1. the gas-phase dissociation MgHEt → MgEt + H: PBE0-D3(BJ)//ωB97X-D3(BJ) (remark: not checked against measurements) BDE(0 K) 2.72 eV
2. pristine W(110), MoOCl4 adsorbed on a full inhibitor layer of (dimethylamino)trimethylsilane (bound by SiMe3(NMe2) → SiC5H14N* + ½ H2; 2.0 per nm²), 1.48 nm² cell, gas at 10 Pa: transition-state theory on r²SCAN+rVV10 (remark: not checked against measurements; the inhibitors move aside, over an unknown barrier; with estimated vibrations) log10 θeq of the intact molecule at 400 °C, neglecting reactions 0.0
3. monoclinic P21/c HfO₂ with 3.12% cation-site Mg doping and 1.56% of O sites vacant for charge compensation, clamped to the polar phase's (111) plane at -2% biaxial strain, in its own lowest orientation, one quasi-random Hf31MgO63 cell: DFT-LDA (remark: not checked against measurements; the monoclinic phase is strongly distorted) smallest pseudocubic lattice constant 4.975 Å, intermediate pseudo-cubic cell parameter 5.096 Å, longest pseudocubic lattice parameter 5.279 Å
4. one Ir adatom at the triangular-microfaceted B step of the Co(0001) surface: r²SCAN+rVV10 (remark: this method missed its lab check on metal adatoms; the adatom is metastable, as it's lower once it enters or rearranges the surface) adsorption energy at the base of the step, with respect to an isolated atom (negative means binding) -6.921 eV
5. a-Al₂O₃ (7.2 OH/nm²) bearing O-WCl₄* from O-H* + WCl₅ → O-WCl₄* + HCl, H2 adsorbed, 1.11 nm² cell, gas at 10 Pa: transition-state theory on r²SCAN+rVV10 (remark: not checked against measurements; one patch of a glass that a learned potential made; the precursor's own reaction is doubtful; the slab has a lower form) log10 θeq of the intact molecule at 250 °C, neglecting reactions -9.8
6. gaseous In(O)H, name: hydridooxoindium: ωB97X-D3(BJ) harmonic vibrational frequency of mode 1 of 4 (ascending order) 491 1/cm, harmonic vibrational frequency of mode 2 of 4 (ascending order) 496 1/cm, harmonic vibrational frequency of mode 3 of 4 (ascending order) 853 1/cm, harmonic vibrational frequency of mode 4 of 4 (ascending order) 2003 1/cm
7. In(CH₂)(CH₃)₂ + HCl abstraction channel of the gas-phase Cl + In(CH₃)₃ reaction: CCSD(T)//ωB97X-D3(BJ) ΔrH(298 K) -10.2 kJ mol⁻¹
8. t-HfO₂:Ca (P42/nmc) with 3.12% Ca on the cation sublattice and 1.56% charge-compensating V_O on the O sublattice, clamped to the polar phase's (001) plane at 0% biaxial strain, in its own lowest orientation, one quasi-random Hf31CaO63 cell: DFT-LDA (remark: not checked against measurements) smallest pseudocubic lattice constant 4.981 Å, intermediate pseudo-cubic cell parameter 5.008 Å, longest pseudocubic lattice parameter 5.185 Å
9. CCCHCHCC* → CCHCHCC* + C* on Mo(321): RPBE//rev-vdW-DF2 ETS − EIS, with the adsorbed reactant as initial state 1.24 eV
10. free-standing (101) slab of polar orthorhombic (Pca21) ZrO₂ with 8 cation layers, polar axis c, with 3 H2O taken up on each face per 37 Å² cell: LDA on r²SCAN+rVV10 geometries (remark: not checked against measurements; it may have no barrier to the lower form; sensitive to the arrangement of H; only metastable) vacuum level difference between the polar faces (positive minus negative) -2.32 eV
11. gaseous InH3(py), name: trihydrido(pyridine)indium: ωB97M-V//ωB97X-D3(BJ) C 2p component of the MO hosting the attached electron after geometry relaxation of the anion 71 %, N 2p component of the MO hosting the attached electron after geometry relaxation of the anion 25 %, root-mean-square orbital radius r_rms of the excess electron (relaxed anion) 2.0 Å
12. sinoite (Si₂N₂O), C incorporated on the N sublattice next to a N monovacancy, charge -1, spin 1/2, about C1 symmetry, nucleus: O with 2 Si at 1.62 to 1.64 Å, 1.64 Å from the atom with the most spin: PBEsol on HSE06 geometries ¹⁷O hyperfine coupling (Axx + Ayy + Azz)/3 -29.3 MHz, anisotropic part b of the ¹⁷O hyperfine interaction (A∥ = a_iso + 2b) -6.33 MHz, CQ(¹⁷O) -4.99 MHz, Voronoi atomic spin population ρ 0.042 electrons
13. the gas-phase dissociation CoH(CO)2 → Co(CO)2 + H: ωB97M-V//ωB97X-D3(BJ) (remark: not checked against measurements; the double hybrid and the other functionals disagree) BDE(0 K) 2.24 eV
14. bare TiN(100), reaction SiMe3(NMe2) → SiMe3* + NMe2* (SiMe3(NMe2) = (dimethylamino)trimethylsilane), 1.16 nm² cell: r²SCAN+rVV10 Bader net atomic charge of the reacting Ti at the saddle point 1.91 e, Bader net atomic charge of the reacting Si at the saddle point 2.89 e
15. product-side complex along the gas-phase abstraction path from NiCl₂ + SiH₃ to NiCl + SiH₃Cl, doublet: PW6B95-D3(BJ)//ωB97X-D3(BJ) (remark: not checked against measurements) H_rel (298 K, separated reactants as zero) -214.4 kJ mol⁻¹
16. D019 Al₃Y, r2SCAN structure: r²SCAN with spin–orbit coupling + Boltzmann transport with a constant mean free path (remark: the same calculation in r2SCAN missed its lab check; so anisotropic that a polycrystal's value can lie far from the mean) apparent Hall density at T = 295 K based on the magnitude of the average RH 3.65 ×10²² cm⁻³, μH/λ at 295 K (mean free path λ in nm) 0.950 cm2/V·s
17. the reaction N2H4* → 2 NH2* on Ru(0001) precovered with 1.9 (Cp) per nm², 1.59 nm² cell: rev-vdW-DF2 (remark: this method missed its lab check on clean surfaces' barriers; any barrier to entering the layer is left out) transition-state energy referenced to the vapour-phase reactant -0.96 eV
18. 4-cation-layer rutile (P42/mnm) TiO₂(110) slab in vacuum, 2×1 cell, with 2 HCl taken up on each face per 38 Å² cell: r²SCAN+rVV10 (remark: not checked against measurements) expansion (+) or contraction (−) of the 1–2 cation layer spacing relative to bulk (numbering starts at the outermost layer, both faces averaged) -0.2 %, expansion (+) or contraction (−) of the 2–3 cation layer spacing relative to bulk (numbering starts at the outermost layer, both faces averaged) 1.0 %
19. the gas-phase dissociation Si2Br6⁺ → SiBr3SiBr2⁺ + Br, parent molecule: hexabromodisilane: ωB97M-V//ωB97X-D3(BJ) (remark: not checked against measurements) D(0 K) 1.66 eV
20. Cl⁺ fragment ion production via e⁻ + GeClBr₂ → GeBr₂ + Cl⁺ + 2e⁻ in the gas phase: ωB97M-V//ωB97X-D3(BJ) (remark: not checked against measurements) thermochemical threshold Eth(0 K) 14.99 eV
21. monoclinic HfO2 (space group P21/c), Fe on Hf's site, charge -2, spin 2, about C1 symmetry, nucleus: O with 2 Hf at 1.99 to 2.01 Å and 1 Fe at 2.15 Å, 2.15 Å from the atom with the most spin: r²SCAN on HSE06 geometries (remark: in a test radical the isotropic part was over 25% off the all-electron value) ¹⁷O hyperfine coupling (Axx + Ayy + Azz)/3 -10.8 MHz, anisotropic part b of the ¹⁷O hyperfine interaction (A∥ = a_iso + 2b) -2.34 MHz
22. solution-phase Si-Si bond oxidation of Si(SiH₃)(OH)F-SiH₃ (Si cluster model, oxidizer: H₂O₂, solvent: water), 3 further explicit waters, etchant at 1 mol/L, multistep oxidation: ωB97M-V/C-PCM//B3LYP-D4 (remark: this method missed its lab check; in ωB97M-V/SMD it lies below a neighboring minimum, so is no barrier from that side) free energy of TS1 (Si–O formation with H transfer) relative to the isolated reactants at 25 °C 38.5 kJ mol⁻¹
23. c-In₂O₃, N incorporated on the O sublattice, neutral, 1 unpaired electron, 1e20 defects/cm³: HSE06 (partly with r²SCAN force constants) + T-matrix and Boltzmann transport (remark: the same calculation in r2SCAN missed its lab check; leaves out scattering by the defect's spin or reorientation) mean phonon-defect scattering rate τ⁻¹ at 0.5 THz from the mass perturbation VM alone 4.3e-06 ns⁻¹, mean phonon-defect scattering rate τ⁻¹ at 1 THz from the mass perturbation VM alone 6.5e-05 ns⁻¹, mean phonon-defect scattering rate τ⁻¹ at 1.5 THz from the mass perturbation VM alone 0.00032 ns⁻¹, mean phonon-defect scattering rate τ⁻¹ at 2 THz from the mass perturbation VM alone 0.00095 ns⁻¹, mean phonon-defect scattering rate τ⁻¹ at 3 THz from the mass perturbation VM alone 0.0036 ns⁻¹, mean phonon-defect scattering rate τ⁻¹ at 4 THz from the mass perturbation VM alone 0.0043 ns⁻¹
24. α-quartz SiO₂ (space group P3₂21, trigonal), Zn incorporated on the Si sublattice, in its lowest form at each charge: HSE06 hybrid DFT (remark: the supercell may bias an open shell's anisotropy; it may have changed its form; not checked against measurements) formation enthalpy change of the defect in charge state -1 with +2% equibiaxial strain in the (001) plane, Fermi energy at the valence-band edge -187 meV